Computed values

a zero-bias MIM junction of FE Hf0.5Zr0.5O2(001) (Pca2_1) with W(110) on both sides (8 cation planes thick, ordered alloy, bcc W strained to fit the film, abrupt single-domain model, polarization counted from cubic fluorite, with 1/2 O removed and 1/2 N added for each outermost cation at its top interface, polarized toward the top interface, planes counted from the interface that the polarization points away from) was studied in r2SCAN+rVV10 (remark: not checked against measurements), where its mean cation Bader charge q_Bader in cation plane 1 equals 2.43 e, its mean cation Bader charge q_Bader in cation plane 2 equals 2.67 e, its mean cation Bader charge q_Bader in cation plane 3 equals 2.67 e, its mean cation Bader charge q_Bader in cation plane 4 equals 2.67 e, its mean cation Bader charge q_Bader in cation plane 5 equals 2.67 e and its mean cation Bader charge q_Bader in cation plane 6 equals 2.67 e.
An O atom (bonded to 1 In, 1 Ga and 1 Zn; 3.26 Å from the defect) at an O vacancy (charge +2; the missing O was bonded to 1 In, 1 Ga and 1 Zn; nearest metals Ga at 2.1 Å, In at 2.4 Å, Zn at 2.4 Å, Zn at 2.8 Å and In at 3.2 Å) in low-density amorphous structure of InGaZnO4 at 5.24 grams per cubic centimetre was studied in r2SCAN meta-GGA (remark: not checked against measurements; a learned potential made the glass; without the cell's charged background, about 0.2 eV higher per unit of positive charge; with the core hole its sign may differ), where its O 1s XPS binding energy shift (initial-state approximation) referenced to the mean of all O sites in the defect-free film equals -0.45 eV and its initial-state O 1s core-level shift (CLS) from the same atom's binding energy in the pristine structure equals -0.04 eV.
The fluorine-vacancy pair (F_O–V_O) in monoclinic zirconia (P21/c, #14) (charge 0, spin 1/2, on the O site with 4 Zr at a mean 2.21 Å and the O site with 3 Zr at a mean 2.09 Å, about C1 symmetry, nucleus: Zr with 6 O at 2.09 to 2.26 Å, 3.34 Å from the atom with the most spin) was studied in DD-PBE0 on HSE06 geometries, where its atomic spin population (Voronoi partitioning) equals 0.126 electrons.
Within r2SCAN+rVV10//rev-vdW-DF2, conversion of surface-bound cyclo[C(CH2)CHCHCHCH] to cyclo[C(CH)CHCHCHCH] by O adatoms, with OH* as co-product, on Ir(211) (remark: not checked against measurements) is found to have a reaction energy with each species adsorbed separately of 0.37 eV.
interstitial O in non-crystalline Ga-Zn oxide of metal ratio Ga:Zn = 1:2 (at a site where it rests at charge 0 as a peroxide ion, with O bonded to Ga at 1.95 Å, Zn at 2.07 Å, Zn at 2.25 Å, and O bonded to Zn at 2.07 Å, Zn at 2.09 Å) was studied in HSE06 hybrid DFT (remark: a learned potential made the glass; not checked against measurements, and a related check on crystals missed; a single hole may be bound too weakly; one site in one model), where its transition level ε(0/-) measured down from the CBM equals 1.39 eV, its transition level ε(-/2-) measured down from the CBM equals 1.64 eV, its transition level ε(0/-) measured from the VBM equals 1.37 eV and its transition level ε(-/2-) measured from the VBM equals 1.12 eV.
the gas-phase reaction Ti(NMe2)3(OiPr) → Ti(NMe2)3(OH) + propene was studied in ωB97M-V//PBE0-D3(BJ) (remark: not checked against measurements), where its ΔH_rxn at 298 K equals 71.0 kJ mol⁻¹, its reaction free energy at 298 K and 1 bar equals 15 kJ mol⁻¹, its reaction free energy at 500 K and 1 bar equals -26 kJ mol⁻¹ and its reaction free energy at 700 K and 1 bar equals -67 kJ mol⁻¹.
Ge on Si's site next to a vacancy of Si in diamond cubic Si (Fd-3m) (charge 0, atom: Ge with 3 Si at 2.40 to 2.52 Å, part of the defect) was studied in HSE06 ΔSCF on r2SCAN geometries (remark: such values missed their lab check; the ground state's spin is unsure; one k-point can split like atoms by about 0.3 eV), where its Ge 2p BE shift referenced to the germanium-on-silicon defect with charge 0 equals -0.19 eV.
P trapped at a vacancy of Al in NiAl (Pm-3m) (P next to 8 Ni and 6 Al, including the vacancy's formation, P taken from PH3 with release of H2, removed Al referred to the pure element) was studied in RPBE on rescaled r2SCAN geometries (remark: not checked against measurements), where its energy of solution ΔE_sol (ZPE not included) equals 1.25 eV and its E_sol incl. r2SCAN ZPE equals 1.06 eV.